| Crystal | Symmetry | System | Functional | Harmonic average of the effective mass of holes over crystal directions [m0] | Strain-induced change in total energy [meV/atom] | Uniaxial stress (+ tensile, − compressive) [GPa] |
|---|---|---|---|---|---|---|
| monoclinic Zn2MoO4 | C2/c | [010] axis strained uniaxially by +1.2% | DFT-r2SCAN | 0.373 | 0.240 | 0.808 |